First-principles data

[optB88-vdW] ReTiSe4 in P2_1/m: mean density of states in a window of roughly ±0.4 eV centred on EF = 0.423 states/eV per atom
[PBEsol] PtMn3O in P-4m2, -0.8% strain applied along the [110] axis: mean density of states in a window of roughly ±0.4 eV centred on EF = 0.938 states/eV per atom, maximum atom-resolved spin moment = 2.723 Bohr magnetons, energy relative to the unstrained structure = 0.475 meV/atom, uniaxial normal stress (compression negative) = -1.528 GPa
[WC] HoPtBi in F-43m (remark: doubtful: the average over energy may be far from the value at the Fermi level itself, and can even change the other way): mean density of states in a window of roughly ±0.4 eV centred on EF = 3.416 states/eV per atom
[LDA] NiIrTi2Si2 in P2_1/m, +1.5% strain applied along the [001] axis (remark: doubtful: the average over energy may be far from the value at the Fermi level itself, and can even change the other way): mean density of states in a window of roughly ±0.4 eV centred on EF = 0.675 states/eV per atom
[PBE] HfZr2N3 in P63/mmc: mean density of states in a window of roughly ±0.4 eV centred on EF = 0.261 states/eV per atom
[PBEsol] ordered Mg0.5Cd0.5WO3 in Pmn2_1, (010)-plane biaxial strain: -3.6% (remark: doubtful: the average over energy may be far from the value at the Fermi level itself, and can even change the other way): mean density of states in a window of roughly ±0.4 eV centred on EF = 0.359 states/eV per atom
[LDA] WNbS2Se2 in Pm, +1.5% strain applied along the [010] axis: mean density of states in a window of roughly ±0.4 eV centred on EF = 0.381 states/eV per atom
[PBEsol] GeBiSbTe4 in C2/m, (001)-plane biaxial strain: -0.8% (remark: doubtful: the average over energy may be far from the value at the Fermi level itself, and can even change the other way): mean density of states in a window of roughly ±0.4 eV centred on EF = 0.437 states/eV per atom
[r2SCAN] Ga3Te2S in P-3m1, P-3m1 order with 33% unlike pairs: mean density of states in a window of roughly ±0.4 eV centred on EF = 0.390 states/eV per atom
[PBEsol] PdCoRu2Si8 in R3m, at 6 GPa: mean density of states in a window of roughly ±0.4 eV centred on EF = 0.345 states/eV per atom
[PBE] MnCoSn4 in I422, +0.75% biaxial strain in the (110) plane (remark: doubtful): mean density of states in a window of roughly ±0.4 eV centred on EF = 0.555 states/eV per atom, maximum atom-resolved spin moment = 2.676 Bohr magnetons, energy relative to the unstrained structure = 1.146 meV/atom, ⟨σ∥⟩ (tension positive) = 1.303 GPa
[PBE+D3(BJ)] BiYTe2 in P3m1 (remark: doubtful): mean density of states in a window of roughly ±0.4 eV centred on EF = 0.493 states/eV per atom
[PBEsol] LuNi4P2 in P42/mnm, +1.5% biaxial strain in the (100) plane: mean density of states in a window of roughly ±0.4 eV centred on EF = 0.685 states/eV per atom, energy relative to the unstrained structure = 4.749 meV/atom, ⟨σ∥⟩ (tension positive) = 4.132 GPa
[PBE] ordered Cu2Sb0.25As0.75 in Amm2, (010)-plane biaxial strain: +0.5%: mean density of states in a window of roughly ±0.4 eV centred on EF = 0.332 states/eV per atom, energy relative to the unstrained structure = 0.351 meV/atom, ⟨σ∥⟩ (tension positive) = 0.740 GPa
[PBEsol] TaNbCN in Cm, -1.2% uniaxial strain along [010]: mean density of states in a window of roughly ±0.4 eV centred on EF = 0.381 states/eV per atom, energy relative to the unstrained structure = 2.516 meV/atom, uniaxial normal stress (compression negative) = -6.180 GPa
[LDA (VWN)] AlMo3C2 MAX phase: mean density of states in a window of roughly ±0.4 eV centred on EF = 0.732 states/eV per atom
[r2SCAN] NiPtSi2 in Pm: mean density of states in a window of roughly ±0.4 eV centred on EF = 0.270 states/eV per atom
[PBEsol] Pt3B in Pnma: mean density of states in a window of roughly ±0.4 eV centred on EF = 0.511 states/eV per atom
[r2SCAN] Ga6Co6Mg in P6/mmm: mean density of states in a window of roughly ±0.4 eV centred on EF = 0.677 states/eV per atom, DOS spin polarization near EF = -51.14 %, maximum atom-resolved spin moment = 1.496 Bohr magnetons
[LDA] 4Hc-TaSe2 in P6_3mc (remark: doubtful): mean density of states in a window of roughly ±0.4 eV centred on EF = 0.671 states/eV per atom
[r2SCAN+rVV10] Mo2WTaSi8 in Cmm2, at 1.5 GPa: mean density of states in a window of roughly ±0.4 eV centred on EF = 0.221 states/eV per atom
[LDA] Sn2CdO3 in P4/nmm, same cell size and shape as MgSn2O3: mean density of states in a window of roughly ±0.4 eV centred on EF = 0.195 states/eV per atom
[optB88-vdW] MoW2TaS8 in P3m1: mean density of states in a window of roughly ±0.4 eV centred on EF = 0.176 states/eV per atom
[PBEsol] SnInCuO4 in Pmc2_1, at 2.5 GPa: mean density of states in a window of roughly ±0.4 eV centred on EF = 0.193 states/eV per atom